1. bare anatase TiO2(101), ordered monolayer of the carboxylic acid C7H5F9O2 (R-COOH → RCOO* + H*, R = 1H,1H,2H,2H-perfluorohexyl, H* on a surface anion), 3.45 molecules per nm², 2 per cell: BEEF-vdW on rev-vdW-DF2 geometries (remark: not checked against measurements) reaction energy per molecule relative to the uncoated surface and gas-phase molecules (negative = favorable) -1.36 eV
2. unmodified GaN (10-10) surface, ordered monolayer of the alcohol C18H38O (R-OH → RO* + H*, R = octadecyl, H* on a surface anion), surface density 3.04 molecules per nm², 1 in each cell: rev-vdW-DF2 (remark: not checked against measurements) reaction energy per molecule relative to the uncoated surface and gas-phase molecules (negative = favorable) -3.83 eV, area-normalised energy of reaction between the uncoated substrate and the vapour (negative when exothermic) -11.7 eV/nm²